When a freestanding sheet of AcOSbSe2 (P4/nmm, no. 129) (1 layer) is calculated with HSE06+D3(BJ), the E_vac − E_CBM is 4.87 eV.

When a (001) slab of Br2Cl2CuRb2 (Cmce, no. 64) (3.6 Å film) is calculated with DFT-PBEsol, the E_vac − E_CBM is 4.93 eV.

We ran r²SCAN+D3(BJ) on a sheet of Sn2Ge2S3Se5 (Pm) (1 layer) (remark: doubtful) and found that its E_vac − E_CBM is 5.68 eV.

We ran PBEsol+D3 on a (110) slab of AuLa3S6 (P-1, no. 2) (10.7 Å film) (remark: doubtful: the cells may differ in a second way, such as a distortion that only some of them made, so their differences needn't come from the stated change) and found that its E_vac − E_CBM is 4.60 eV.

We ran MVS on a (010) slab of CSi8Sn (Cm, no. 8) (3.7 Å film) and found that its E_vac − E_CBM is 4.52 eV.

When a (11-20) slab of C2ScSe2Y3 (P3m1, no. 156) (3.7 Å film) is calculated with HISS, the E_vac − E_CBM is 2.08 eV.

When a freestanding sheet of MoS3SeW (Pmn21, no. 31) (3 layers) is calculated with DFT (LDA) (remark: doubtful), the E_vac − E_CBM is 5.02 eV.

When a (001) slab of trirutile Bi2MgO6 (14.7 Å film) is calculated with DFT-PBEsol, the E_vac − E_CBM is 6.60 eV.

We ran hybrid DFT (HSE06) on a sheet of CuSO4 and found that its E_vac − E_CBM is 5.54 eV.

When a (110) slab of BrILi2 (I-42d, no. 122) (10.7 Å film) is calculated with DFT (r2SCAN), the E_vac − E_CBM is 1.72 eV.

When a (010) slab of AlN2Y (Pna21, no. 33) (10.5 Å film) is calculated with DFT (LDA), the E_vac − E_CBM is 2.16 eV.

We ran DFT (r2SCAN) on the (11-20) surface of Cd2Hg2STe3 (R3m) (9.0 Å film) and found that its E_vac − E_CBM is 4.19 eV.

When a freestanding sheet of IO2Ta (Cmcm, no. 63) (2 layers) is calculated with DFT (LDA), the E_vac − E_CBM is 5.15 eV.

We ran DFT (r2SCAN) on a (100) slab of α-vanadium(V) oxide (7.1 Å film) and found that its E_vac − E_CBM is 5.69 eV. In experiments on V2O5 (Pmmn), the electron affinity is 6.46 eV.

We ran hybrid DFT (HSE06) on the (100) surface of Sr2Zn3As2O2 (I4/mmm) (4.1 Å film) and found that its E_vac − E_CBM is 2.33 eV.

We ran DFT (LDA) on a (100) slab of CGeSi2 (Fmm2, no. 42) (12.2 Å film) and found that its E_vac − E_CBM is 4.19 eV.